Computed values

[PBE0-D3(BJ)//ωB97X-D3(BJ)] vapor-phase conversion of Ru(CO)4 into RuHF(CO)4 via HF oxidative addition (remark: the same calculation in ωB97M-V missed its lab check on activation energies): activation enthalpy at 298 K (from separated reactants, singlet path) = 71.3 kJ/mol
[DD-PBE0 on HSE06 geometries] 3C-SiC (F-43m), Ru on Si's site, 3C polytype, charge +1, spin 1/2, about D2d symmetry, nucleus: Si with 4 C at 1.88 to 1.89 Å, 6.17 Å from the atom with the most spin, mean of 4 alike: net spin on the atom (in its Voronoi cell) = 0.002 electrons
[HSE06] beta-Ga2O3 (C2/m), Ag on Ga's site, charge 0, spin 1, on the Ga site with 6 O at a mean 2.00 Å, about Cs symmetry, nucleus: Ga with 6 O at 1.93 to 2.06 Å, 3.08 Å from the atom with the most spin, mean of 2 alike (remark: the isotropic part lacks core polarization): principal ⁶⁹Ga hyperfine value (smallest in size) = -19.5 MHz, principal ⁶⁹Ga hyperfine value (middle in size) = -20.1 MHz, principal ⁶⁹Ga hyperfine value (largest in size) = -20.7 MHz
[r2SCAN] amorphous 3:1:2 indium-gallium-zinc oxide, Zn atom (bonded to 4 O; 3.39 Å from the defect) at an O vacancy (charge +2; the missing O was bonded to 1 In, 2 Ga and 1 Zn; nearest metals Zn at 2.2 Å, Ga at 2.3 Å, Ga at 2.4 Å, In at 2.5 Å and Zn at 3.4 Å) (remark: not checked against measurements; a learned potential made the glass; without the cell's charged background, about 0.2 eV higher per unit of positive charge; with the core hole its sign may differ): initial-state Zn 1s binding-energy shift (relative to its element's mean in the defect-free film) = -0.03 eV, initial-state Zn 1s binding-energy shift (relative to the same atom without the defect) = 0.08 eV
[optB88-vdW on rev-vdW-DF2 geometries] pristine GaN(10-10), ordered monolayer of the carboxylic acid C7H5F9O2 (R-COOH → RCOO* + H*, R = 1H,1H,2H,2H-perfluorohexyl, H* on a surface anion), 2.03 molecules per nm², 1 per cell (remark: this kind of calculation missed its lab check; such changes were mostly too negative): change in work function on coating (the step in the vacuum level, with no band bending) = -0.08 eV
[rev-vdW-DF2] OH-terminated α-Al2O3(0001) with 15.3 bridging OH nm⁻², band of the Al-O stretch of OH bonded to two Al (mixed with the bend of OH bonded to two Al; one mode per cell) at the reacting site after the step O-H* + SiPh(OMe)3 → O-SiPh(OMe)2* + MeOH, 1.4 nm² cell (remark: the product may have lower forms): mean length of the stretching bonds = 1.817 Å
[r2SCAN on r2SCAN+rVV10 geometries] vacuum-separated Hf0.5Zr0.5O2 (112) slab containing 8 cation planes and constructed from the tetragonal structure (space group P42/nmc), indexed on a 3.6 × 3.6 × 5.2 Å cell, Hf and Zr in alternate planes, with 3 HCl taken up on each face per 37 Å² cell (remark: not checked against measurements; it may have no barrier to the lower form; only metastable): surface energy (mean of both faces, relative to the crystal and free HCl at 0 K) = -0.30 J/m2, energy relative to the bulk monoclinic (P21/c) phase and free HCl at 0 K = 28.1 meV per cation
[transition-state theory on PBEsol] a single Ga adatom on Hf(0001) (remark: the same calculation in r2SCAN+rVV10 missed its lab check on barriers): rate per path of hopping in the easiest direction (25 °C) = 2.1e+08 s⁻¹, rate per path of hopping in the easiest direction (100 °C) = 1.5e+09 s⁻¹, rate per path of hopping in the easiest direction (250 °C) = 1.4e+10 s⁻¹, rate per path of hopping in the easiest direction (400 °C) = 4.8e+10 s⁻¹
[rev-vdW-DF2//r2SCAN+rVV10] clean Rh(111), etch step CCl4(g) → CCl3 (on 2 Rh) + Cl (on 3 Rh), where the CCl3 is held only through its Cl, with no bond from its C to the surface (CCl4 breaking its C-Cl bond), 0.99 nm² cell (remark: not checked against measurements; its electronic state is in doubt; r2SCAN+rVV10's magnetism here may be an artefact): activation barrier (from the adsorbed state) = 0.06 eV, transition-state energy (relative to the separated reactants) = -0.89 eV, overall barrier (largest rise from any state to a later one) = 0.06 eV
[r2SCAN with half a core hole] reduced-density amorphous InGaZnO4 (ρ = 4.75 g cm⁻³), O atom (neighbours Zn at 1.82 Å (which has 3 O), In at 2.07 Å (6 O), In at 2.12 Å (5 O)), defect-free, quenched sample 7, 1 eV broadening, energy scale calibrated to ZnO's measured peak (remark: such values missed their lab check; a learned potential made the glass): onset of the O K-edge absorption (where the cross-section reaches 0.25 Mb) = 530.94 eV, centroid of the O K-edge absorption (over 528 to 548 eV) = 538.79 eV, peak energy of the O K-edge absorption (1st of 3 peaks) = 533.5 eV, peak energy of the O K-edge absorption (2nd of 3 peaks) = 536.3 eV, peak energy of the O K-edge absorption (3rd of 3 peaks) = 541.7 eV
[r2SCAN on r2SCAN+rVV10 geometries] OH/H-terminated Si(100)-(2×1) (one of each per dimer, all OH on the same side of the dimer row), Ga atom (bonded to 3 Cl, and to O of the surface) of intact adsorbed GaCl3, coverage 0.85 per nm² (remark: the surface is metastable, as it has a lower form): Bader charge of Ga (ground state) = 1.67 e, Bader charge of Ga (with the core hole, counting its charge) = 1.97 e, adsorbate's gain of Bader electrons with the core hole (which overstates the charge transfer) = 0.20
[HSE06-D3(BJ) on r2SCAN+rVV10 geometries] GaS multilayer (N = 4) with stacking sequence (AbbA)(BaaB)(AccA)(CaaC), sites lettered from the bottom, anions in capitals (remark: not checked against measurements): electrostatic potential step (vacuum above minus below) = -6.9 mV, out-of-plane 2D polarization (positive upward) = -0.061 pC/m
[r2SCAN+rVV10] alpha-cristobalite SiO2 (101) surface carrying 4.9 × 10¹⁴ single silanols/cm², band of the torsion of OH bonded to Si (one mode per cell) at the reacting site after the step O-H* + Hf(NEt2)4 → O-Hf(NEt2)3* + HNEt2, 1.6 nm² cell (remark: not checked against measurements; the product may have lower forms): infrared intensity (per cell, field normal to the surface) = 0.0 km/mol
[PBEsol ΔSCF on r2SCAN+rVV10 geometries] bare Cu(111), N atom (bonded to 2 C and Si, and to Cu of the surface) of intact adsorbed trimethyl(pyrrolidino)silane, coverage 0.67 per nm² (remark: its lab check passed, but had no case like this): core-level N 1s binding energy (from the Fermi level, calibrated to one measured line) = 398.65 eV
[ωB97X-D3(BJ)] reactant complex (RC) of the silylation SnCl2(g) + SiH2Cl2(g) → Sn(SiHCl2)Cl(g) + HCl(g), singlet: Sn-Cl distance (bond that the reaction breaks) = 2.36 Å, Sn-Cl Mayer bond order (bond that the reaction breaks) = 0.98, H-Si distance (bond that the reaction breaks) = 1.47 Å, H-Si Mayer bond order (bond that the reaction breaks) = 0.95, Sn-Si distance (bond that the reaction forms) = 3.94 Å, Sn-Si Mayer bond order (bond that the reaction forms) = 0.00
[r2SCAN+rVV10] 2H-stacked MoS2 (P63/mmc) in which ruthenium substitutes for 4.17% of the molybdenum atoms (impurity density 7.7×10²⁰ cm⁻³), bulk layered crystal, periodic array of neutral dopants, at the undoped r2SCAN+rVV10 lattice, site symmetry mm2 (remark: not checked against measurements; another form is close in energy, and other methods may prefer it): mean nearest-neighbor distance of Ru = 2.372 Å, shortest nearest-neighbor distance of Ru = 2.314 Å, longest nearest-neighbor distance of Ru = 2.401 Å, displacement of Ru from the lattice site = 0.26 Å, mean nearest-neighbor distance of the replaced atom in the undoped host = 2.405 Å, mean linear lattice strain if the cell were freed = 0.020 %
[r2SCAN] substitutional P on Ni sites at the (111) twin boundary of MnP-type NiSi, substituting for Ni 2.5 Å from the boundary plane, one solute atom per 1.14 nm² (remark: not checked against measurements): segregation energy from a substitutional site in bulk NiSi (negative if bound) = -0.55 eV
[TASK on r2SCAN geometries] C-doped GaAlAs2 (P-4m2, 1.56% of As sites substituted, 3.4×10²⁰ cm⁻³), ordered alloy, periodic array of neutral dopants, at the undoped r2SCAN lattice, no spin-orbit coupling (remark: the same calculation in HSE06 missed its lab check): calculated change in the band gap (undoped host with as many holes in jellium) = 0.007 eV, optical effective mass (undoped host with as many holes in jellium) = 0.465 m_e, unscreened plasma energy (undoped host with as many holes in jellium) = 1.01 eV
[r2SCAN] amorphous indium zinc oxide with an atomic In:Zn ratio of 2:1, In atom (neighbours O at 2.05, 2.07, 2.09, 2.18 and 2.24 Å; nearest metal Zn at 2.90 Å; 2.28 Å from the defect) at an O vacancy (charge +2; the missing O was bonded to 4 In; nearest metals In at 2.1 Å, In at 2.3 Å, In at 2.5 Å, In at 2.6 Å and In at 3.3 Å) (remark: not checked against measurements; a learned potential made the glass; without the cell's charged background, about 0.2 eV higher per unit of positive charge; with the core hole its sign may differ): initial-state In 1s binding-energy shift (relative to its element's mean in the defect-free film) = -0.05 eV, initial-state In 1s binding-energy shift (relative to the same atom without the defect) = 0.70 eV
[HSE06-D3(BJ)//r2SCAN+rVV10] (2×1)-reconstructed Ge(100) surface with each dimer atom capped by a single F, etch step (*Ge)GeF3 + H2O(g) → *GeH + GeF3(OH)(g) (H2O breaking the last Ge-Ge back bond; once the site has reacted with 2 F2), 1.28 nm² cell (remark: its k-points omit Γ, so the gap may be too wide): calculated gap of the thin slab with its surface states (before the step) = 1.82 eV, highest occupied level of the slab (before the step, relative to vacuum) = -7.82 eV, lowest unoccupied level of the slab (before the step, relative to vacuum) = -5.99 eV
[PBEsol] Sb diffusion along the (11-22)[1-100] symmetric tilt grain boundary in hcp Ru (remark: the same calculation in r2SCAN missed its lab check): segregation energy from its most stable site in bulk Ru (negative if bound) = -0.56 eV
[PBEsol] individual Al adatom at the Mg(0001) B-step with triangular microfacets (remark: the adatom is metastable, as it's lower once it enters or rearranges the surface): energy at the step's foot relative to the terrace = -0.962 eV
[HSE06] P on Si's site with added H near the interface of Si2N2O on Si(001), 3.5 Å into the Si from interface 1 (remark: one site in one model; includes a wider rearrangement of the stack; an unsure charge correction; not checked against measurements): binding energy (positive if bound) relative to interstitial H 8.4 Å into the Si (Fermi level at the VBM of Si) = 2.17 eV, binding energy (positive if bound) relative to interstitial H 8.4 Å into the Si (Fermi level at mid-gap of Si) = 2.17 eV, binding energy (positive if bound) relative to interstitial H 8.4 Å into the Si (Fermi level at the CBM of Si) = 2.01 eV
[HSE06+D3(BJ)//r2SCAN+rVV10] Cu_6/InP(110) (clean surface), lowest form found, unreacted with the surface (remark: the same calculation in r2SCAN+rVV10 missed its lab check; may include a change of the surface itself; an atom lies within the surface; includes a change of depth between the clusters; rests on an intact structure that is metastable against reacting with the surface; the flat form isn't level): energy to split into adsorbed clusters of 4 and 2 atoms = -0.16 eV